{"compound": "InGa₃NSb₃", "space_group": "P3m1, no. 156", "method": "PET-MAD-S 1.6 (machine-learned potential)", "remark": "without LO-TO splitting", "maximum zone-center phonon frequency (no LO-TO splitting) [cm-1]": 611}
{"compound": "CaCdZnTe₂Se", "space_group": "C2, no. 5", "method": "DFT-r2SCAN", "static relative permittivity": 9}
{"compound": "YV₂Ga₂", "space_group": "I4/mmm, no. 139", "method": "DFT-r2SCAN", "electronic DOS in a window of about ±0.2 eV centered on the Fermi energy [states/eV per atom]": 0.901}
{"compound": "Cd₂SeTe", "space_group": "I4̄2d, no. 122", "method": "DFT (LDA)", "ΔHf [eV per atom]": -0.4}